DFT results

DD-RSH-CAM predicts that AlB3N4 (space group P-4m2, tetragonal) (+1.5% strain applied along the [110] axis) has a calculated energy band gap of 5.47 eV.

rMS-RPBEl predicts that Rb2ZrCl2I4 (space group C2/m, monoclinic) ((001) in-plane biaxial strain of +0.5%) has a calculated energy band gap of 2.31 eV.

rVV10 gives AgZnCl3 (space group Cmc2_1, orthorhombic) a calculated energy band gap of 2.02 eV.

PET-OMAD-S (machine-learned potential) gives NbMo3 (space group P4/mmm, tetragonal) a cell volume per atom of 15.8 Å³ per atom.

DD-r²SCANH+SOC gives BeCd2Te3 (space group P3m1, trigonal) ((0001) in-plane biaxial strain of -1.2%) a calculated smallest direct gap of 1.884 eV.

PBEsol predicts that NaCl-type ZnTe has an average DOS within approximately ±0.2 eV of the Fermi level of 0.503 states/eV per atom.

r2SCAN predicts that CuInC4N4 (space group P-43m, cubic) has a lowest zone-center optical phonon frequency (negative if imaginary) of 54.76 cm⁻¹, an average electronic part of the relative permittivity of 2.655, a long-wavelength index of refraction (isotropic average) of 1.629 and a Δn (ne − no) of 0.000.

HSE06 predicts that Cd2ZnSeTe2 (space group I-4m2, tetragonal) has a cell volume per atom of 31.0 Å³ per atom.